Calculated properties

1. Mg3Zr2TiPd6 (space group No. 71): BEEF-vdW density of states N(E) averaged over approximately E_F ± 0.4 eV 0.778 states/eV per atom
2. CsKH2S2 (space group No. 6): HISS computed electronic band gap 4.60 eV
3. CaGeO3 perovskite (space group No. 62), -0.75% biaxial strain in the (100) plane: HISS computed minimum direct band gap 5.079 eV
4. SrMgGa2 (space group No. 225): MACE-MPA-0 (machine-learned potential) longitudinal sound speed in the polycrystalline material 3.173 km/s, polycrystalline transverse sound velocity 1.402 km/s, Debye temperature from elastic constants 164.2 K
5. VMo3 (space group No. 123): PBEsol atomic volume 14.7 Å3/atom
6. Sr3Bi2Se6 (space group No. 166), -1.5% uniaxial strain along [1-100]: HSE06+D3(BJ) computed electronic band gap 1.32 eV
7. In2S3 (space group No. 12): PBEsol E_form -0.56 eV atom⁻¹ [observed: In2S3 (I41/amd): formation enthalpy -82.8 kcal/mol (Knudsen mass spectrometry)]
8. ZnMoN2 (space group No. 194), +0.75% biaxial strain in the (10-10) plane: PBEsol (remark: without LO-TO splitting) highest Γ-point phonon frequency 715 cm⁻¹
9. PbSn5Te6 (space group No. 12): MACE-MPA-0 (machine-learned potential) (remark: without LO-TO splitting) highest Γ-point phonon frequency 114 cm⁻¹
10. BiSbTe3 (space group No. 31): vdW-DF3-opt2 (remark: doubtful: it includes the strain energy of another functional's geometry) E_form -0.12 eV atom⁻¹
11. HgGeSb2 (space group R-3m), on the lattice of InGeSb2: r2SCAN mean NN distance 2.929 Å, mean distance d_avg of the 6 nearest atoms from the Hg site 3.054 Å
12. Sc2S3 (space group No. 167): PET-OMAD-S (machine-learned potential) (remark: without LO-TO splitting) highest Γ-point phonon frequency 344 cm⁻¹
13. ScIrGa2 (space group Cmcm): HISS (remark: without LO-TO splitting) highest Γ-point phonon frequency 236 cm⁻¹
14. In2Al2NP3 (space group No. 25), +1.5% uniaxial strain along [010]: r2SCAN (remark: without LO-TO splitting) highest Γ-point phonon frequency 639 cm⁻¹
15. SbNTe (space group P21/c), +2% biaxial strain in the (001) plane: DD-RSH-CAM+SOC computed minimum direct band gap 1.392 eV
16. MgAgCl3 (space group No. 162): LDA computed electronic band gap 3.13 eV